First-principles data

Crystal & Symmetry & System & Functional & Remark & Result \\
\hline
monoclinic HfO2 & P21/c & Mg on Hf's site, net spin 1 μB at charge -1 and 0 μB at charge -2 & hybrid DFT (HSE06) & one charge is never the lowest (negative U); from an extrapolated curve; such barriers missed their lab check, and real ones can be far lower & E$_b$ (Marcus), electron capture, q = -1 2.38 eV \\
diamond cubic Si & Fd-3m & Ag on Si's site, net spin 2 μB at charge +1 and 1 μB at charge 0 & DFT (r2SCAN) & the spin is unsure; the carrier changes its orbital on the way; such barriers missed their lab check, and real ones can be far lower & Marcus barrier for hole capture in charge state 0 0.09 eV \\
beta-Si$_3$N$_4$ & P6$_3$/m & Sb-on-N substitution, on the N site with 3 Si neighbours at a mean 1.74 Å, net spin 0 μB at charge 0 and 1 μB at charge -1 & DD-r2SCAN & it has rearranged away from the named sites; one charge is never the lowest (negative U); the carrier changes its orbital on the way; such barriers missed their lab check, and real ones can be far lower & E$_b$ (Marcus), electron capture, q = 0 0.00 eV \\
GaN & - & Si-on-N substitution, net spin 2 μB at charge +1 and 1 μB at charge 0 & hybrid DFT (HSE06) & one charge is never the lowest (negative U); the same atoms are lower as another defect; such barriers missed their lab check, and real ones can be far lower & E$_b$ (Marcus), electron capture, q = +1 1.03 eV; Marcus barrier for hole capture in charge state 0 0.22 eV \\
alpha-quartz SiO2 & P3221 & Mg on Si's site next to interstitial H, net spin 0 μB at charge +1 and 1 μB at charge 0, in a metastable form at charge +1 & DD-r2SCAN & it has rearranged away from the named sites; a lower electronic state was found; one vibration describes it poorly; such barriers missed their lab check, and real ones can be far lower & E$_b$ (Marcus), electron capture, q = +1 0.46 eV; classical hole-capture energy barrier from the crossing of the configuration-coordinate curves, initial charge 0 0.80 eV; Marcus barrier for hole capture in charge state 0 0.22 eV \\